Computed values

formula; symmetry; functional; result
monoclinic calcium tin chloride CaSn2Cl6; P2_1/c, monoclinic; r2SCAN+rVV10; calculated least direct gap with spin-orbit coupling 3.86 eV
BaHgPaCl6; P-31c; r2SCAN+rVV10; "band centre from the valence band top (filled shells, Pa 5f) -1.60 eV; electrons per atom (filled shells, Cl 3p) 5.4; band centre from the valence band top (filled shells, Cl 3p) -4.11 eV"
cubic intermetallic VFeIrGa; F-43m, cubic; r2SCAN; states at Fermi level with spin-orbit coupling 0.38 per eV per atom
monoclinic nickel rhodium germanide NiRh3Ge4; Pm, monoclinic; r2SCAN; "unscreened plasma energy of free electrons 3.39 eV; least unscreened plasma energy over polarisations 1.69 eV; lowest plasmon 19.79 eV; sunlight absorbed by an opaque piece 49 %; daylight through a 10 nm film 22 %; width of hyperbolic range 0.03 eV"
tetragonal lanthanum copper silicide LaCuSi; I4_1md, tetragonal; r2SCAN; formation energy -0.6 eV/atom
monoclinic intermetallic V2MoPt8; C2/m, monoclinic; r2SCAN; states at Fermi level with spin-orbit coupling 0.73 per eV per atom
monoclinic ordered Ba0.2Ca0.8Te; C2/m, monoclinic; r2SCAN+rVV10; elastic constant (C46) -8.1 GPa
alpha-Zn3(PO4)2; C2/c; r2SCAN; "electron mass (at 5° from a) 0.44 m_e; electron mass (along b) 0.45 m_e; electron mass (at 5° from the normal to the ab plane) 0.49 m_e"
CsCu2F7; C2/c; r2SCAN shifted to the HSE06 gap; "onset of direct absorption at 1 per μm 3.41 eV; calculated onset above band gap 0.07 eV; onset of direct absorption at 10 per μm 3.48 eV; direct absorption at 589 nm 0.00 per μm; efficiency of an ideal solar cell 0.5 μm thick by direct absorption 1.7 %"
orthorhombic francium gold oxide FrAuO2; Cmcm, orthorhombic; r2SCAN+rVV10; "field gradient Vzz (Fr) 10.5 ×10²¹ V/m²; field gradient's asymmetry (Fr) 0.01; field gradient Vzz (O) -14.2 ×10²¹ V/m²; field gradient's asymmetry (O) 0.36; quadrupole coupling size (O) 8.78 MHz; highest NQR line (O) 2.57 MHz"
TcI2Cl2; Immm; r2SCAN+rVV10; magnetic moment 0.0 μB/atom
Sc4Mg3Cu; P4/mmm; r2SCAN; "mean Bader basin volume (Sc) 17.2 Å³; mean Bader basin volume (Mg) 26.0 Å³; mean Bader basin volume (Cu) 28.2 Å³"
Mn(O2)F4; P-1; r2SCAN+rVV10; "elastic constant (C11) 152 GPa; elastic constant (C12) 20.1 GPa; elastic constant (C13) 11.7 GPa; elastic constant (C22) 30.3 GPa; elastic constant (C23) 10.9 GPa; elastic constant (C33) 19.4 GPa"
hexagonal zirconium gold boride Zr5Au3B; P6_3/mcm, hexagonal; r2SCAN; "absorption of a small sphere in water (400 to 700 nm) 17 μm²/μm³; absorption of a small sphere in water (700 to 1350 nm) 4.0 μm²/μm³"
monoclinic calcium lanthanum protactinium nitride Ca2LaPaN4; P2/m, monoclinic; r2SCAN; "energy above hull 53 meV/atom; cohesive energy 5.79 eV/atom; density 6.45 g/cm³; formation energy with spin-orbit coupling -1.599 eV/atom"
tetragonal intermetallic Sr5Al2Bi; I4/mcm, tetragonal; r2SCAN; "mean Bader basin volume (Sr) 25.6 Å³; mean Bader basin volume (Al) 49.8 Å³; mean Bader basin volume (Bi) 68.1 Å³"
monoclinic cesium copper silver phosphide Cs4CuAgP2; C2/m, monoclinic; r2SCAN+rVV10; "quadrupole coupling size (Cu) 54.6 MHz; highest NQR line (Cu) 27.4 MHz; field gradient Vzz (Ag) -24.5 ×10²¹ V/m²; field gradient's asymmetry (Ag) 0.04; field gradient Vzz (P) 2.51 ×10²¹ V/m²; field gradient's asymmetry (P) 0.19"
monoclinic cesium vanadium oxide CsV2O5; P2_1/c, monoclinic; r2SCAN+U; "bulk over shear modulus 1.56; longitudinal sound speed 3.72 km/s; transverse sound speed 2.19 km/s; mean sound speed 2.42 km/s; Debye temperature 279 K; minimum lattice thermal conductivity 0.67 W/(m K)"
monoclinic BaTi3B4O12; C2, monoclinic; r2SCAN+U; Curie Weiss temperature -5.4 K
monoclinic C12H16INO2S; P2_1, monoclinic; r2SCAN+SOC; "valence spin splitting 17 meV; valence spin splitting coefficient α 0.16 eV Å; conduction spin splitting 2 meV"
trigonal intermetallic TiOs3Be8; P3m1, trigonal; r2SCAN; states at the Fermi level 0.36 per eV per atom
orthorhombic intermetallic SrPtZn2Sn; Imm2, orthorhombic; r2SCAN; formation energy -0.6 eV/atom
trigonal lithium thallium plutonium chloride LiTlPuCl6; P-31c, trigonal; HSE06; calculated band gap 1.8 eV
LaZn3Ga3; P21/m; r2SCAN; "unscreened plasma energy of free electrons 3.93 eV; least unscreened plasma energy over polarisations 3.15 eV; lowest plasmon 12.97 eV; plasmonic quality −ε1/ε2 at 633 nm 0.12; sunlight absorbed by an opaque piece 35 %; daylight through a 10 nm film 14 %"